| formula | space group | system | functional | remark | diffusion activation energy at constant vacancy concentration [eV] |
|---|---|---|---|---|---|
| RuAl | Pm-3m | Ti migration by the vacancy mechanism, starting from Ti on Ru's site and a vacancy of Ru, whose lowest pair has Ti moved to Al's site | optB86b-vdW on r2SCAN geometries | the same calculation in r2SCAN missed its lab check; an upper bound | 1.93 |
| HfB$_2$ | P6/mmm | vacancy-assisted niobium migration, on the Hf sublattice, in a pair with one Hf vacancy | optB86b-vdW on r2SCAN geometries | the same calculation in r2SCAN missed its lab check; may not be converged with the cell's size | 6.66 |
| Mo$_3$Si | Pm$\bar{3}$n | vacancy-assisted hafnium migration, on the Mo sublattice, in a pair with one Mo vacancy | r2SCAN | this method missed its lab check | 3.18 |
| NbN | P-6m2 | Li migration by the vacancy mechanism, on Nb's site, paired with a vacancy of Nb | r2SCAN | this method missed its lab check | 1.50 |
| W$_2$C | P$\bar{3}$1m | vacancy-assisted yttrium migration, on the W sublattice, in a pair with one W vacancy | PBEsol on r2SCAN geometries | the same calculation in r2SCAN missed its lab check | 3.04 |
| MoN | Pnma | vacancy-assisted rhodium migration, substituting for Mo, with an Mo vacancy partner, cell setting b < c < a | RPBE on r2SCAN geometries | the same calculation in r2SCAN missed its lab check; the perfect host can distort, which makes this less sure | 2.27 |
| Ti$_2$AlN | P6$_3$/mmc | vacancy-assisted cadmium migration, on the Al sublattice, in a pair with one Al vacancy | PBEsol on r2SCAN geometries | the same calculation in r2SCAN missed its lab check | 0.71 |
| Nb$_2$N | P$\bar{3}$1m | vacancy-assisted germanium migration, on the Nb sublattice, in a pair with one Nb vacancy | RPBE on r2SCAN geometries | the same calculation in r2SCAN missed its lab check | 2.37 |
| Nb4N3 | I4/mmm | Ge migration by the vacancy mechanism, on Nb's site, paired with a vacancy of Nb | PBEsol on r2SCAN geometries | the same calculation in r2SCAN missed its lab check | 3.09 |
| Ti$_3$SiC$_2$ | P6$_3$/mmc | vacancy-assisted tantalum migration, Ta substituting for Si together with an Si vacancy as the initial state, whose lowest-energy solute-vacancy complex places Ta on an Ti site | r2SCAN | this method missed its lab check | 1.25 |
| NbSi$_2$ | P6$_2$22 | vacancy-assisted gold migration, on the Nb sublattice, in a pair with one Nb vacancy | PBEsol on r2SCAN geometries | the same calculation in r2SCAN missed its lab check; an upper bound | 4.81 |
| OsAl | Pm$\bar{3}$m | vacancy-assisted palladium migration, on the Al sublattice, in a pair with one Al vacancy | optB86b-vdW on r2SCAN geometries | the same calculation in r2SCAN missed its lab check; a lower, disordered structure isn't counted; an upper bound | 3.40 |
| ScAl | Pm$\bar{3}$m | vacancy-assisted calcium migration, on the Sc sublattice, in a pair with one Sc vacancy | PBEsol on r2SCAN geometries | the same calculation in r2SCAN missed its lab check; the whole cell distorts, so it may depend on the cell's size; an upper bound | 1.69 |
| Pd$_2$Si | P$\bar{6}$2m | vacancy-assisted indium migration, on the Pd sublattice, in a pair with one Pd vacancy | RPBE on r2SCAN geometries | the same calculation in r2SCAN missed its lab check | 0.88 |
| NiSi$_2$ | Fm$\bar{3}$m | vacancy-assisted lithium migration, on the Si sublattice, in a pair with one Si vacancy | RPBE on r2SCAN geometries | the same calculation in r2SCAN missed its lab check; may not be converged with the cell's size; an upper bound | 1.49 |
| Ta$_2$AlC | P6$_3$/mmc | vacancy-assisted zinc migration, on the Al sublattice, in a pair with one Al vacancy | optB86b-vdW on r2SCAN geometries | the same calculation in r2SCAN missed its lab check | 0.71 |
| RhAl | Pm$\bar{3}$m | vacancy-assisted copper migration, on the Al sublattice, in a pair with one Al vacancy | optB86b-vdW on r2SCAN geometries | the same calculation in r2SCAN missed its lab check | 2.37 |
| WSi2 | I4/mmm | Ca migration by the vacancy mechanism, on Si's site, paired with a vacancy of Si | optB86b-vdW on r2SCAN geometries | the same calculation in r2SCAN missed its lab check; may not be converged with the cell's size | 0.50 |
| IrAl | Pm$\bar{3}$m | vacancy-assisted yttrium migration, on the Al sublattice, in a pair with one Al vacancy | optB86b-vdW on r2SCAN geometries | the same calculation in r2SCAN missed its lab check | 2.11 |
| WC | P-6m2 | La migration by the vacancy mechanism, on W's site, paired with a vacancy of W | r2SCAN | this method missed its lab check; may not be converged with the cell's size | 2.57 |
| RuSi | Pm$\bar{3}$m | vacancy-assisted osmium migration, Os substituting for Si together with an Si vacancy as the initial state, whose lowest-energy solute-vacancy complex places Os on an Ru site | RPBE on r2SCAN geometries | the same calculation in r2SCAN missed its lab check; may not be converged with the cell's size | 1.19 |
| TiSi$_2$ | Cmcm | vacancy-assisted platinum migration, replacing silicon, paired with a silicon vacancy, with a < c < b | optB86b-vdW on r2SCAN geometries | the same calculation in r2SCAN missed its lab check | 1.41 |
| Ni$_2$Al$_3$ | P$\bar{3}$m1 | vacancy-assisted zinc migration, on the Al sublattice, in a pair with one Al vacancy | r2SCAN | this method missed its lab check; an upper bound | 0.80 |
| NiAl | Pm-3m | Sn migration by the vacancy mechanism, starting from Sn on Ni's site and a vacancy of Ni, whose lowest pair has Sn moved to Al's site | r2SCAN | this method missed its lab check; an upper bound | 1.96 |
| Mo2C | Pbcn | Sc migration by the vacancy mechanism, on Mo's site, paired with a vacancy of Mo, axes a < c < b | optB86b-vdW on r2SCAN geometries | the same calculation in r2SCAN missed its lab check | 2.58 |